Calculated properties

Formula  Symmetry  Case  Functional  Remark  Result
CICO/Ru(0001)  -  -  optB88-vdW//rev-vdW-DF2  the same calculation in rev-vdW-DF2 missed its lab check; some starts fell apart, so it may be short-lived  E_form using H2O, CH4, HI and H2 gases as references 5.21 eV
MoF5 adspecies on the Si termination of Mo5Si3(110)  -  -  detailed balance with unit sticking on optB88-vdW//rev-vdW-DF2  the same calculation in rev-vdW-DF2 missed its lab check on binding energies; some starts fell apart, so it may be short-lived  common logarithm of the desorption rate coefficient k_des in s⁻¹ at 200 °C -8.9; common logarithm of the desorption rate coefficient k_des in s⁻¹ at 300 °C -4.0; common logarithm of the desorption rate coefficient k_des in s⁻¹ at 400 °C -0.7
amorphous In-Ga oxide (In:Ga = 2:1)  -  O atom (bonded to 2 In and 1 Ga; 2.75 Å from the defect) at an O vacancy holding one H (charge -1; as H on metal; the missing O was bonded to 2 In and 1 Ga; nearest metals In at 1.8 Å, In at 2.2 Å, Ga at 2.9 Å, Ga at 3.2 Å and Ga at 3.2 Å)  HSE06 on r²SCAN geometries  such values missed their lab check; a learned potential made the glass; it may ionize in a larger cell; metals trap two of the electrons, and in HSE06 such forms are almost never as stable as charge +1  ¹⁷O quadrupolar coupling constant C_Q 4.30 MHz
orthorhombic Cu-Al compound Cu3Al  Pmmn, no. 59  Al vacancy (V_{Al}), cell chosen so that a < b  r²SCAN + transition-state theory with r²SCAN vibrations  this method missed its lab check on diffusion in compounds; its lowest form is Cu vacancy plus Cu on Al's site  log₁₀ of the defect's own diffusivity parallel to a (cm²/s, not multiplied by defect concentration) at 300 °C -12.4
organosilicate glass (SiCOH) with CH3/Si = 2/3 (Si27C18O45H54 model)  -  one NO molecule, closest guest–host pair O···H at 2.51 Å, in one cell's bottleneck centred 1.74 Å from the nearest atom of the glass without the guest  r²SCAN+rVV10  not checked against measurements; the glass is a bond-switching model; the search can miss sites where the gas takes an electron or reacts; what the saddle joins is unconfirmed; a structure isn't fully relaxed; the top is approximate, as no saddle converged  activation energy for diffusion, from the most stable site to the top of the easiest path through the glass 0.18 eV
amorphous In-Ga-Zn-O (In:Ga:Zn = 3:1:2)  -  Zn atom (bonded to 4 O at 1.90 to 2.00 Å), defect-free quenched configuration #7  HSE06 on r²SCAN geometries  such values missed their lab check; a learned potential made the glass  QCC C_Q for Zn-67 16.6 MHz
polar Pca2₁ phase of ZrO2 with 6.25 cat.% Y and compensating vacancies on 1.56% of O sites  -  (001)-oriented film at +2% biaxial strain, single Zr30Y2O63 special quasirandom structure  r²SCAN+rVV10  not checked against measurements  average low-frequency dielectric constant at constant strain 27.6; through-thickness static dielectric constant at fixed strain 29.9; ε_∞ (mean) 4.96; κ along the long axis a (static, fixed strain) 22.3; b-axis static k value at fixed strain 30.6; ε_cc(0) at fixed strain, c being the polar axis 29.9
gas-phase dissociative electron attachment e⁻ + SiH3(dmae) → SiH3⁻ + dmae  -  dmae: 2-dimethylaminoethoxo  B2GP-PLYP-D3(BJ)//ωB97X-D3(BJ)  not checked against measurements  thermochemical threshold E_th(0 K) 3.55 eV
gas-phase ion-pair formation e⁻ + SiF3(StBu) → SiF3⁻ + StBu⁺ (rearranged) + e⁻  -  -  ωB97M-V//ωB97X-D3(BJ)  not checked against measurements  thermochemical threshold E_th(0 K) 7.90 eV
amorphous InGaZnO4 with 6.9 OH/nm²  -  reaction O-H* + TiCl4 → O-TiCl3* + HCl (first ligand exchange), 1.16 nm² simulation cell  ωB97M-V//r²SCAN+rVV10  r2SCAN+rVV10 missed its lab check on barriers; a barrierless path may exist; one patch of a glass that a learned potential made; other bonds change too  reaction barrier referenced to the starting point of the path 1.33 eV; E_TS − E(separated reactants) -1.19 eV; ΔE‡_rev (adsorbed products) 0.36 eV; overall barrier height, largest energy difference between any state and a later, higher one, counting desorption 1.33 eV
isolated Na⁰–Os⁰ atom pair  -  lowest state found, head-on (180° c.m. scattering), c.m. energies  scalar-relativistic MP2  not checked against measurements  internuclear separation at closest approach for E = 300 eV 0.752 Å; internuclear separation at closest approach for E = 1000 eV 0.533 Å
4H-SiC  P63mc  Ni on Si's site, 4H polytype, charge -1, spin 3/2, on the hexagonal site of Si, about C3v symmetry, nucleus: C with 4 Si at 1.88 to 1.90 Å, 4.77 Å from the atom with the most spin, mean of 3 alike  HSE  -  isotropic HFCC for ¹³C 2.44 MHz; axial component b of the carbon-13 hyperfine tensor (A∥ = a + 2b) 0.49 MHz; net unpaired spin inside the atomic Voronoi polyhedron 0.011 electrons; local s-channel spin population (PAW-sphere projection) 0.001 electrons; p contribution to the site's PAW-sphere spin magnetisation 0.005 electrons
hydroxyl-covered (0001) face of alpha-Al2O3 bearing 15.3 bridged OH groups per square nanometre  -  Al atom (in C4H10Al; bonded to 2 C, and to 2 O of the surface) of the adsorbed product of the step O-H* + AlEt3 → O-AlEt2* + C2H6, coverage = 0.73/nm2  PBEsol ΔSCF on r²SCAN+rVV10 geometries  its lab check passed, but had no case like this; its calibration, in a metal, may not carry over; the product may have lower forms  BE(Al 2p3/2) relative to E_vac of the surface prior to adsorption (single-line experimental calibration) 76.94 eV
reaction Ti(CH3CH(CH3)O)4(g) + 6 Al(CH3)2Cl(g) → Al3Ti(s) + 3 Al(CH3)Cl2(g) + 4 CH3CHCH2(g) + 4 CO(g) + 8 H2(g) + 5 CH3(g)  -  -  RPBE//rev-vdW-DF2  this method missed its lab check, putting depositions too far uphill  ΔE_elec of reaction 20.79 eV; thermodynamic driving force as ΔG of reaction at 200 °C, each gas at 1 bar 7.72 eV; thermodynamic driving force as ΔG of reaction at 300 °C, each gas at 1 bar 5.50 eV; thermodynamic driving force as ΔG of reaction at 400 °C, each gas at 1 bar 3.28 eV
gas-phase reaction CH2CHNH2 → CH2CNH + H2  -  -  ωB97M(2)//PBE0-D3(BJ)  not checked against measurements  298 K enthalpy of reaction 132.9 kJ/mol
oxidation of Ge(SiH3)2(OH)-GeH3 (a cluster analogue of SiGe) at its Ge-Ge linkage by H2O2 in aqueous media  -  one-step oxidation, [etchant] = 1 M, 3 extra explicit H2O  ωB97M-V/SMD//B3LYP-D4  this method missed its lab check; B3LYP-D4 and ωB97M-V disagree, so the saddle may be misplaced; probably too high, as this functional overestimates saddles with a long O-O bond; ωB97M-V's barriers for Ge and SiGe are far above those from measured etch rates  gas-phase electronic contribution to ΔG‡ at 25 °C 40.2 kJ/mol; implicit solvation contribution to the free energy barrier at 25 °C 67.2 kJ/mol; ZPE contribution to ΔG‡ at 25 °C 0.5 kJ/mol; thermal enthalpy component of the free energy barrier at 25 °C -1.0 kJ/mol; entropic contribution (−TΔS‡) to the Gibbs free energy of activation at 25 °C 56.6 kJ/mol
the gas-phase reaction Ru(Me-amd)3 → Ru(Me-amd)2 + Me-amd  -  Me-amd: N,N'-dimethylacetamidinato  ωB97M(2)//PBE0-D3(BJ)  not checked against measurements  bond dissociation enthalpy at 298 K 295.1 kJ/mol
an O vacancy near the interface of amorphous HfO2 on amorphous InGaZnO4  -  1.4 Å into the amorphous InGaZnO4 from interface 1, at a site bonded to 1 Ga + 2 Zn  HSE  one site in one model; one charge is only metastable; the glass itself may hold the carrier; includes a wider rearrangement of the stack; the carrier is trapped on other atoms nearby; not converged with the cell's size; a lower structure may be missing; this method missed its lab check  +2/+1 CTL referenced to the VBM of amorphous InGaZnO4 3.23 eV; E_CBM(a-InGaZnO4) − ε(+2/+1) -0.61 eV; +2/+1 CTL referenced to the VBM of amorphous HfO2 2.97 eV; E_CBM(a-HfO2) − ε(+2/+1) 2.58 eV; +2/0 CTL referenced to the VBM of amorphous InGaZnO4 2.92 eV; E_CBM(a-InGaZnO4) − ε(+2/0) -0.30 eV
crystalline InGaZnO4 (R3m) containing 7.7×10²⁰ cm⁻³ of substitutional H on 1.56% of the O positions  -  crystal with Ga and Zn in separate layers, periodic array of neutral dopants, site beside 1 Ga and 3 Zn, at the undoped r2SCAN lattice, no spin-orbit coupling  r²SCAN  not checked against measurements  VBM shift upon doping, with host-core alignment -0.056 eV; spectral weight retained by the valence band edge 86 %; H contribution to the valence band maximum 0.0 %; shift of the conduction band minimum on doping, referenced to the host atomic cores 0.100 eV; conduction-band-edge spectral weight after doping 95 %; H character at the bottom of the conduction band 1.4 %
gas-phase dissociative ionization e⁻ + SiMe3Br → SiMe2Br⁺ + CH3 + 2 e⁻  -  -  ωB97M-V//ωB97X-D3(BJ)  not checked against measurements  thermochemical threshold E_th(0 K) 10.56 eV
aqueous cleavage of the Si-O bond of Si(OH)2-O in the ring Si(OH)2O(Si(OH)2O)2 (a cluster model of strained SiO2) by water  -  in neat water with 3 additional explicit waters, associative route  B3LYP-D4/C-PCM  this method missed its lab check  rise in G at 25 °C evaluated between the same two points as the ωB97M-V barrier 93.6 kJ/mol
clean GaAs(001)(2×4)-β2  -  reaction GaCl(g) → GaCl* (adsorption of a growth species), 2.55 nm² simulation cell  RPBE//r²SCAN+rVV10  not checked against measurements  adsorption energy E_ad (more negative means stronger binding) -0.48 eV
clean (100)-oriented TiN surface  -  Si atom (bonded to 2 H and 2 Cl, and to N of the surface) of intact adsorbed SiH2Cl2, coverage = 0.86/nm2  r²SCAN ΔSCF on r²SCAN+rVV10 geometries  not checked against measurements; at best metastable, as a reacted form is lower  Si 2p3/2 core-level shift relative to Si bonded to 2 H and 2 Cl in gas-phase SiH2Cl2 after adding the work function of the adsorbate-free surface -4.21 eV; initial-state effect on the Si 2p3/2 XPS shift from Si bound to 2 H and 2 Cl in the free SiH2Cl2 molecule, vacuum-referenced by adding the adsorbate-free surface's work function -0.85 eV; final-state (screening) part of the Si 2p3/2 shift (relative to Si bonded to 2 H and 2 Cl in gaseous SiH2Cl2, after adding the adsorbate-free surface's work function) -3.36 eV
bond scission in Ta(NH2)Br3* to give TaBr3* and NH2* on the N-terminated ε-TaN(10-11) slab  -  -  rev-vdW-DF2  this method missed its lab check; an earlier saddle may be higher; further bonds break past the saddle  E_a from the adsorbed reactant 0.67 eV